- Mo2SeTe3 (space group P3m1), neutral Mo-on-Te antisite (site 3 of 3), 24-atom cell: rev-vdW-DF2 avg. 1NN radial relaxation around the defect (+ outward, − inward) -0.127 Å, largest displacement magnitude among host-lattice atoms 0.130 Å
- Ga2AlAs3 (space group Cm), neutral gallium on the arsenic site (Ga_As) (next to 1 Al and 3 Ga), supercell of 30 atoms: DFT (PBEsol) avg. 1NN radial relaxation around the defect (+ outward, − inward) -0.006 Å, largest displacement magnitude among host-lattice atoms 0.048 Å
- Ga2Al4PAs5 (space group P3m1), neutral Al vacancy (site 4 of 4), 36-atom cell: DFT (PBEsol) avg. 1NN radial relaxation around the defect (+ outward, − inward) -0.293 Å, largest displacement magnitude among host-lattice atoms 0.314 Å
- ordered In0.6Ga0.4As0.6Sb0.4 (space group Cm), neutral arsenic on the indium site (As_In) (next to 1 As and 3 Sb), supercell of 30 atoms: r2SCAN meta-GGA avg. 1NN radial relaxation around the defect (+ outward, − inward) -0.020 Å, largest displacement magnitude among host-lattice atoms 0.081 Å
- ordered Na0.5Li0.5NbO3 (space group R3), neutral vacant lithium site (Vac_Li), supercell of 40 atoms: r2SCAN meta-GGA avg. 1NN radial relaxation around the defect (+ outward, − inward) 0.116 Å, largest displacement magnitude among host-lattice atoms 0.151 Å
- AgCuIn4 (space group I422), neutral silver on the copper site (Ag_Cu), supercell of 24 atoms: r2SCAN meta-GGA avg. 1NN radial relaxation around the defect (+ outward, − inward) 0.067 Å, largest displacement magnitude among host-lattice atoms 0.081 Å
- alpha-cristobalite SiO2 (space group P41212), neutral Si vacancy, 24-atom cell: DFT-LDA avg. 1NN radial relaxation around the defect (+ outward, − inward) -0.255 Å, largest displacement magnitude among host-lattice atoms 0.611 Å
- BaSrCd4As4 (space group P-3m1), neutral Ba-on-Cd antisite (site 1 of 2), 30-atom cell: r2SCAN meta-GGA avg. 1NN radial relaxation around the defect (+ outward, − inward) 0.232 Å, largest displacement magnitude among host-lattice atoms 0.262 Å
- ordered BaZr0.5Ti0.5O3 (space group Pmm2), neutral zirconium on the titanium site (Zr_Ti), supercell of 40 atoms: DFT (PBEsol) avg. 1NN radial relaxation around the defect (+ outward, − inward) 0.097 Å, largest displacement magnitude among host-lattice atoms 0.140 Å
- ordered Sc0.8In0.2N (space group C2/m), neutral vacant scandium site (Vac_Sc) (site 2 of 2), supercell of 30 atoms: DFT (PBE) avg. 1NN radial relaxation around the defect (+ outward, − inward) 0.154 Å, largest displacement magnitude among host-lattice atoms 0.172 Å
- PbSb2O3S3 (space group Cm), neutral vacant antimony site (Vac_Sb), supercell of 27 atoms: r2SCAN meta-GGA avg. 1NN radial relaxation around the defect (+ outward, − inward) 0.520 Å, largest displacement magnitude among host-lattice atoms 1.641 Å
- ordered Zr0.5Ti0.5N (space group R-3m), neutral vacant titanium site (Vac_Ti), supercell of 28 atoms: DFT (PBEsol) avg. 1NN radial relaxation around the defect (+ outward, − inward) 0.108 Å, largest displacement magnitude among host-lattice atoms 0.116 Å
- InSbNi2O6 (space group R3), neutral antimony on the nickel site (Sb_Ni) (site 2 of 2), supercell of 40 atoms: DFT (PBE) (remark: not the ground state) avg. 1NN radial relaxation around the defect (+ outward, − inward) 0.093 Å, largest displacement magnitude among host-lattice atoms 0.238 Å
- LaBeSbO (space group P4/nmm), neutral vacant lanthanum site (Vac_La), supercell of 32 atoms: DFT (PBE) avg. 1NN radial relaxation around the defect (+ outward, − inward) 0.249 Å, largest displacement magnitude among host-lattice atoms 0.250 Å
- LiPt (space group Pm-3m), neutral Li vacancy, 32-atom cell: DFT (PBE) avg. 1NN radial relaxation around the defect (+ outward, − inward) -0.073 Å, largest displacement magnitude among host-lattice atoms 0.073 Å
- brucite H2MgO2 (space group P-3m1), neutral vacant oxygen site (Vac_O), supercell of 45 atoms: r2SCAN+rVV10 avg. 1NN radial relaxation around the defect (+ outward, − inward) -0.922 Å, largest displacement magnitude among host-lattice atoms 0.922 Å
- Ta4C3 (space group R3m), neutral vacant tantalum site (Vac_Ta) (site 4 of 4), supercell of 28 atoms: DFT (PBEsol) avg. 1NN radial relaxation around the defect (+ outward, − inward) 0.044 Å, largest displacement magnitude among host-lattice atoms 0.088 Å
- Cd2HgS2Se (space group P3m1), neutral vacant selenium site (Vac_Se), +1.6% biaxial strain in the (0001) plane of the ordered structure, 24-atom supercell: DFT (PBE) avg. 1NN radial relaxation around the defect (+ outward, − inward) -0.161 Å
- AuCuSb (space group Pmm2), neutral gold on the copper site (Au_Cu) (12-fold site), supercell of 24 atoms: DFT (PBEsol) avg. 1NN radial relaxation around the defect (+ outward, − inward) 0.075 Å, largest displacement magnitude among host-lattice atoms 0.370 Å
- Ge2BiSbTe5 (space group Cm), neutral antimony on the bismuth site (Sb_Bi), supercell of 36 atoms: DFT (PBEsol) avg. 1NN radial relaxation around the defect (+ outward, − inward) -0.047 Å, largest displacement magnitude among host-lattice atoms 0.069 Å
- W3Re (space group Pm-3n), neutral Re-on-W antisite, 32-atom cell: DFT (PBEsol) avg. 1NN radial relaxation around the defect (+ outward, − inward) -0.004 Å, largest displacement magnitude among host-lattice atoms 0.007 Å
- LiBSiO4 (space group I-4), neutral vacant silicon site (Vac_Si), supercell of 35 atoms: DFT (PBEsol) avg. 1NN radial relaxation around the defect (+ outward, − inward) 0.241 Å, largest displacement magnitude among host-lattice atoms 0.256 Å
- SnSiC2 (space group P-4m2), neutral C-on-Si antisite, 32-atom cell: DFT (PBE) avg. 1NN radial relaxation around the defect (+ outward, − inward) -0.239 Å, largest displacement magnitude among host-lattice atoms 0.239 Å
- antiperovskite Ti3TlC, neutral vacant carbon site (Vac_C), supercell of 35 atoms: DFT (PBEsol) avg. 1NN radial relaxation around the defect (+ outward, − inward) -0.037 Å, largest displacement magnitude among host-lattice atoms 0.039 Å